{"formula": "otherwise H-covered diamond(111)", "case": "reaction BH3(g) → BH2* + H* (dissociative adsorption) at two neighbouring top atoms (bare C and bare C), 0.88 nm² cell", "xc": "r2SCAN+rVV10", "B-C internuclear distance across the new bond in the optimized product structure [Å]": 1.58, "H-C internuclear distance across the new bond in the optimized product structure [Å]": 1.11}